Computed values

OFR2 run on Fe3RhSb8 (P2/m), neutral Fe vacancy (site 2 of 2), 24-atom cell finished: density of states within about 0.4 eV of the Fermi energy = 0.578 states/eV per atom, spin polarization near E_F = -2.12 %, total magnetic moment per cell = 1.519 μB, largest single-site spin moment (m_max) = 0.665 μB
HISS+SOC run on Au2SnSb (R3m), (11-20) surface, 8.3 Å film (remark: doubtful: it includes the strain energy of another functional's geometry) finished: γ_surf = 0.3 J m⁻²
HSE12 run on Sc2InAlN4 (P4/mmm), (110) surface, 4.4 Å film finished: calculated minimum direct band gap = 1.801 eV
DD-PBE0 run on ZnBa2Si2O7 (C2/c), H on the O site (H_O) (site 4 of 4), 1/14 substitution finished: calculated maximum bandgap in the neighbourhood of the Fermi energy = 4.109 eV, calculated HOMO-LUMO energy gap ΔE_HL = 2.916 eV, total magnetic moment per cell = 1 μB, largest single-site spin moment (m_max) = 0.109 μB
DFT (r2SCAN) run on Cu2Zr2GeSiSb2 (P-4m2), neutral antisite Zr on the Ge sublattice (Zr_Ge), 32 atoms/cell finished: average nearest-neighbor outward relaxation at the defect site = 0.077 Å, largest displacement of a host atom = 0.108 Å
DFT (r2SCAN) run on Ni2BaAs2O8 (R-3), Al on the Ni site (Al_Ni), 1/8 substitution (remark: doubtful) finished: energy of substitution = -2.9 eV
hybrid DFT (HSE06) run on BiAgFr2Cl6 (Fm-3m), neutral Cl vacancy (V_Cl), 30 atoms/cell (remark: doubtful) finished: calculated maximum bandgap in the neighbourhood of the Fermi energy = 1.242 eV
DFT-PBEsol run on WNbC2 (Imm2) finished: mean atomic volume = 11 A^3/atom
PET-MAD-S 1.6 (machine-learned potential) run on Ba2Pd4AuSn3 (P-4m2), neutral Au vacancy, 40-atom cell, from the pure elements finished: formation energy E_f = 1.0 eV
DFT (r2SCAN) run on Te (Pm-3m), (001) surface, 9.5 Å film finished: mean NN distance = 3.033 Å, slab thickness between the outermost nuclei = 6.066 Å, shortest interatomic distance = 3.033 Å
r2SCAN+rVV10 run on SnSi4C3Ge2 (Imm2), free-standing 2D crystal, 2-layer stack (remark: doubtful: two programs disagree under rev-vdW-DF2) finished: energy of cleavage = 0.4 J m⁻²
DFT (r2SCAN) run on Al5N2AsSb2 (Imm2) finished: calculated electronic band gap = 0.0 eV